{"compound": "(100)-oriented AgS2Sb surface", "space_group": "#99", "system": "d_slab = 11.0 Å", "method": "MACE-MPA-0 (machine-learned potential)", "surface energy per unit area [J/m2]": 0.1}
{"compound": "(110)-oriented ordered In0.5Ga0.5Sb surface", "space_group": "#31", "system": "d_slab = 8.7 Å", "method": "DFT-HSE06", "remark": "doubtful: it includes the strain energy of another functional's geometry", "surface energy per unit area [J/m2]": 0.6}
{"compound": "(110)-oriented BiLa3NP surface", "space_group": "#11", "system": "d_slab = 7.7 Å", "method": "WC", "remark": "doubtful: it includes the strain energy of another functional's geometry", "surface energy per unit area [J/m2]": 0.8}
{"compound": "Ca2PtAs2", "space_group": "C2/m", "system": "(001) surface, 9.6 Å film", "method": "DFT-PBEsol", "surface energy per unit area [J/m2]": 0.6}
{"compound": "Co3Si", "space_group": "Cmcm", "system": "(110) surface, 14.2 Å film", "method": "DFT-HSE06", "remark": "doubtful: it includes the strain energy of another functional's geometry", "surface energy per unit area [J/m2]": 1.5}
{"compound": "(110)-oriented AlIr2Mo surface", "space_group": "#123", "system": "d_slab = 6.0 Å", "method": "WC", "remark": "doubtful: it includes the strain energy of another functional's geometry", "surface energy per unit area [J/m2]": 3.0}
{"compound": "(010)-oriented Ag3BiTe4 surface", "space_group": "#31", "system": "d_slab = 15.5 Å", "method": "optB86b-vdW", "remark": "doubtful: it includes the strain energy of another functional's geometry", "surface energy per unit area [J/m2]": 0.3}
{"compound": "(100)-oriented SbSe4Sn2 surface", "space_group": "#43", "system": "d_slab = 10.4 Å", "method": "DFT-r2SCAN", "surface energy per unit area [J/m2]": 0.3}